Formula; System; Functional; Remark; Result
solid W(C14H25N2)2O2 (C14H25N2 has SMILES CC(=NC1CCCCC1)[N-]C1CCCCC1); molecular crystal, space group Pna21, 4 formula units per primitive cell, hypothetical packing copied from the Mo analogue; r2SCAN-D4//rev-vdW-DF2; the same calculation in rev-vdW-DF2 missed its lab check on differences between like compounds; "ΔE_sub (static, no vibrations) 163.3 kJ/mol; ΔH_sub(298 K) estimated as ΔE_static − 2RT 158.3 kJ/mol; DFT-D4 dispersion term in the electronic sublimation energy 113.3 kJ/mol"
solid Fe(C17H31Si)2 (C17H31Si has SMILES CC(C)[Si]([C-]1C=CC(C)(C)C=C1)(C(C)C)C(C)C); molecular crystal, space group P-1, 2 formula units per primitive cell; rev-vdW-DF2; "this method missed its lab check on differences between like compounds; this functional's sublimation energies depend on the pseudopotentials"; "ΔE_sub (static, no vibrations) 172.3 kJ/mol; ΔH_sub(298 K) estimated as ΔE_static − 2RT 167.3 kJ/mol; energy cost of breaking up the lattice into free molecules without geometry relaxation 178.0 kJ/mol; negative of the intramolecular strain energy in the crystal -5.8 kJ/mol"
solid-state Os₃(CO)₁₀ClH; molecular crystal, space group P-1, 2 formula units per primitive cell; r2SCAN+rVV10//rev-vdW-DF2; the same calculation in rev-vdW-DF2 missed its lab check on differences between like compounds; "ΔE_sub (static, no vibrations) 119.6 kJ/mol; Δ_subH at 298 K 115.0 kJ/mol"
solid Fe(C10H14N)2 (C10H14N has SMILES c1cc[c-](CN2CCCC2)c1); molecular crystal, space group Pbcn, 4 formula units per primitive cell; r2SCAN+rVV10//rev-vdW-DF2; the same calculation in rev-vdW-DF2 missed its lab check on differences between like compounds; "ΔE_sub (static, no vibrations) 161.3 kJ/mol; ΔH_sub(298 K) estimated as ΔE_static − 2RT 156.3 kJ/mol"
sublimation Nb2(C3H9NSi)2(NMe2)6(s) → Nb2(C3H9NSi)2(NMe2)6(g) (C3H9NSi has SMILES C[Si](C)(C)[N-2]); molecular crystal, space group P-1, 6 formula units per primitive cell, hypothetical packing copied from the Ta analogue; PBE0-D4//rev-vdW-DF2; the same calculation in rev-vdW-DF2 missed its lab check on differences between like compounds; "ΔE_sub (static, no vibrations) 112.0 kJ/mol; ΔH_sub(298 K) estimated as ΔE_static − 2RT 107.0 kJ/mol; DFT-D4 dispersion term in the electronic sublimation energy 132.5 kJ/mol"
solid Zn(C12H28NP2Te2)2 (C12H28NP2Te2 has SMILES CC(C)P(=[Te])(N=P([Te-])(C(C)C)C(C)C)C(C)C); molecular crystal, space group P21/c, 4 formula units per primitive cell; r2SCAN+rVV10//rev-vdW-DF2; the same calculation in rev-vdW-DF2 missed its lab check on differences between like compounds; "ΔE_sub (static, no vibrations) 226.6 kJ/mol; ΔH_sub(298 K) estimated as ΔE_static − 2RT 221.6 kJ/mol"
sublimation 1/2 In2(C8H15N2)2(Et)4(s) → InC12H25N2(g) (C8H15N2 has SMILES CCC(C)N=C1CCC[N-]1); molecular crystal, space group P21/c, 2 formula units per primitive cell, hypothetical packing copied from the Al analogue; PBE0-D4//rev-vdW-DF2; "the same calculation in rev-vdW-DF2 missed its lab check on differences between like compounds; the real compound may be bridged, and far less volatile"; "ΔE_sub (static, no vibrations) 109.8 kJ/mol; ΔH_sub(298 K) estimated as ΔE_static − 2RT 104.9 kJ/mol"
solid C4H14B2Cl6N2Si2 (SMILES C[Si](C)(Cl)[NH+]1[B-](Cl)(Cl)[NH+]([Si](C)(C)Cl)[B-]1(Cl)Cl); molecular crystal, space group Pbca, 4 formula units per primitive cell; r2SCAN-D4//rev-vdW-DF2; the same calculation in rev-vdW-DF2 missed its lab check on differences between like compounds; "ΔE_sub (static, no vibrations) 105.2 kJ/mol; Δ_subH at 298 K 101.5 kJ/mol; DFT-D4 dispersion term in the electronic sublimation energy 64.7 kJ/mol"
solid Fe2(C2H4OSe2)(CO)6 (C2H4OSe2 has SMILES [Se-]COC[Se-]); molecular crystal, space group P21, 2 formula units per primitive cell, an ordered model of a disordered crystal; r2SCAN+rVV10//rev-vdW-DF2; the same calculation in rev-vdW-DF2 missed its lab check on differences between like compounds; "ΔE_sub (static, no vibrations) 116.4 kJ/mol; Δ_subH at 298 K 111.4 kJ/mol"
solid Mo(C9H14N2)(CO)5 (C9H14N2 has SMILES C=CCN1[C-]=[N+](CC=C)CC1); molecular crystal, space group P21/c, 4 formula units per primitive cell, hypothetical packing copied from the W analogue; rev-vdW-DF2; "this method missed its lab check on differences between like compounds; this functional's sublimation energies depend on the pseudopotentials"; "ΔE_sub (static, no vibrations) 128.6 kJ/mol; Δ_subH at 298 K 123.3 kJ/mol; energy cost of breaking up the lattice into free molecules without geometry relaxation 132.8 kJ/mol; negative of the intramolecular strain energy in the crystal -4.2 kJ/mol"
sublimation Sr2(C9H19N4)4(s) → Sr2(C9H19N4)4(g) (C9H19N4 has SMILES CC(=CC(C)=NN(C)C)[N-]N(C)C); molecular crystal, space group P21/c, 2 formula units per primitive cell; r2SCAN+rVV10//rev-vdW-DF2; the same calculation in rev-vdW-DF2 missed its lab check on differences between like compounds; "ΔE_sub (static, no vibrations) 250.4 kJ/mol; ΔH_sub(298 K) estimated as ΔE_static − 2RT 245.4 kJ/mol"
solid Y(thd)3(C7H10N2) (C7H10N2 has SMILES CN(C)c1ccncc1); molecular crystal, space group P21, 2 formula units per primitive cell, hypothetical packing copied from the Tb analogue; PBE0-D4//rev-vdW-DF2; the same calculation in rev-vdW-DF2 missed its lab check on differences between like compounds; "ΔE_sub (static, no vibrations) 173.9 kJ/mol; ΔH_sub(298 K) estimated as ΔE_static − 2RT 169.0 kJ/mol; DFT-D4 dispersion term in the electronic sublimation energy 222.7 kJ/mol"
ZnBr₂ sublimation; framework structure, space group I41/acd, 16 formula units per primitive cell; rev-vdW-DF2; "this method missed its lab check on differences between like compounds; this functional's sublimation energies depend on the pseudopotentials"; "ΔE_sub (static, no vibrations) 128.9 kJ/mol; Δ_subH at 298 K 125.4 kJ/mol"
solid Ti(C₅H4CMe3)2Cl₂; molecular crystal, space group P212121, 4 formula units per primitive cell; r2SCAN+rVV10//rev-vdW-DF2; the same calculation in rev-vdW-DF2 missed its lab check on differences between like compounds; "ΔE_sub (static, no vibrations) 147.5 kJ/mol; Δ_subH at 298 K 142.5 kJ/mol"
solid Cr(C13H15)2 (C13H15 has SMILES CC(C)(C)[c-]1ccc2ccccc21); molecular crystal, space group P21/c, 2 formula units per primitive cell; PBE0-D4//rev-vdW-DF2; the same calculation in rev-vdW-DF2 missed its lab check on differences between like compounds; "ΔE_sub (static, no vibrations) 125.9 kJ/mol; Δ_subH at 298 K 121.9 kJ/mol; DFT-D4 dispersion term in the electronic sublimation energy 141.7 kJ/mol"
solid Mn(C3HF4)(CO)5 (C3HF4 has SMILES FC(F)=[C-]C(F)F); molecular crystal, space group P21/c, 4 formula units per primitive cell; PBE0-D4//rev-vdW-DF2; the same calculation in rev-vdW-DF2 missed its lab check on differences between like compounds; "ΔE_sub (static, no vibrations) 80.5 kJ/mol; Δ_subH at 298 K 75.4 kJ/mol; DFT-D4 dispersion term in the electronic sublimation energy 81.8 kJ/mol"
the sublimation Er2(OtBu)2(C5H5)4(s) → Er2(OtBu)2(C5H5)4(g); molecular crystal, space group P21/c, 2 formula units per primitive cell; PBE0-D4//rev-vdW-DF2; the same calculation in rev-vdW-DF2 missed its lab check on differences between like compounds; "ΔE_sub (static, no vibrations) 142.0 kJ/mol; Δ_subH at 298 K 137.9 kJ/mol; DFT-D4 dispersion term in the electronic sublimation energy 155.5 kJ/mol"
sublimation Mg2(C8H17N2)4(s) → Mg2(C8H17N2)4(g) (C8H17N2 has SMILES CC[N-]C(C)=NC(C)(C)C); molecular crystal, space group P21/c, 4 formula units per primitive cell, an ordered model of a disordered crystal; r2SCAN-D4//rev-vdW-DF2; the same calculation in rev-vdW-DF2 missed its lab check on differences between like compounds; "ΔE_sub (static, no vibrations) 148.2 kJ/mol; ΔH_sub(298 K) estimated as ΔE_static − 2RT 143.2 kJ/mol; DFT-D4 dispersion term in the electronic sublimation energy 114.9 kJ/mol"
solid Fe(C8H7F3NOS)2 (C8H7F3NOS has SMILES Cc1nc(C=C([O-])C(F)(F)F)sc1C); molecular crystal, space group C2/c, 4 formula units per primitive cell; r2SCAN+rVV10//rev-vdW-DF2; the same calculation in rev-vdW-DF2 missed its lab check on differences between like compounds; "ΔE_sub (static, no vibrations) 177.0 kJ/mol; Δ_subH at 298 K 172.0 kJ/mol"
solid Y(C10H10F7O2)3(bipy) (C10H10F7O2 has SMILES CC(C)(C)C(=O)C=C([O-])C(F)(F)C(F)(F)C(F)(F)F); molecular crystal, space group P21/c, 4 formula units per primitive cell, hypothetical packing copied from the Dy analogue; r2SCAN-D4//rev-vdW-DF2; the same calculation in rev-vdW-DF2 missed its lab check on differences between like compounds; "ΔE_sub (static, no vibrations) 177.1 kJ/mol; ΔH_sub(298 K) estimated as ΔE_static − 2RT 172.1 kJ/mol; DFT-D4 dispersion term in the electronic sublimation energy 118.2 kJ/mol"
solid W(iPr-amd)(C3H7N)Cl3 (C3H7N has SMILES CC(C)[N-2]); molecular crystal, space group P21/c, 8 formula units per primitive cell, an ordered model of a disordered crystal; r2SCAN-D4//rev-vdW-DF2; the same calculation in rev-vdW-DF2 missed its lab check on differences between like compounds; "ΔE_sub (static, no vibrations) 114.8 kJ/mol; ΔH_sub(298 K) estimated as ΔE_static − 2RT 109.9 kJ/mol; DFT-D4 dispersion term in the electronic sublimation energy 66.6 kJ/mol"
solid Ta(C5H7N2)5 (C5H7N2 has SMILES Cc1cc(C)[n-]n1); molecular crystal, space group P21/c, 4 formula units per primitive cell; r2SCAN-D4//rev-vdW-DF2; the same calculation in rev-vdW-DF2 missed its lab check on differences between like compounds; "ΔE_sub (static, no vibrations) 148.4 kJ/mol; ΔH_sub(298 K) estimated as ΔE_static − 2RT 143.5 kJ/mol; DFT-D4 dispersion term in the electronic sublimation energy 101.0 kJ/mol"
solid Fe(C13H12O) (C13H12O has SMILES [O-]C(CC[c-]1cccc1)=C1C=CC=C1); molecular crystal, space group P21/c, 4 formula units per primitive cell; r2SCAN+rVV10//rev-vdW-DF2; the same calculation in rev-vdW-DF2 missed its lab check on differences between like compounds; "ΔE_sub (static, no vibrations) 121.4 kJ/mol; ΔH_sub(298 K) estimated as ΔE_static − 2RT 116.4 kJ/mol"
sublimation In2(tBu)4(C2H6NO)2(s) → In2(tBu)4(C2H6NO)2(g) (C2H6NO has SMILES CN(C)[O-]); molecular crystal, space group P-1, 2 formula units per primitive cell, hypothetical packing copied from the Ga analogue; r2SCAN-D4//rev-vdW-DF2; "the same calculation in rev-vdW-DF2 missed its lab check on differences between like compounds; the real compound may be bridged, and far less volatile"; "ΔE_sub (static, no vibrations) 128.1 kJ/mol; ΔH_sub(298 K) estimated as ΔE_static − 2RT 123.1 kJ/mol; DFT-D4 dispersion term in the electronic sublimation energy 86.8 kJ/mol"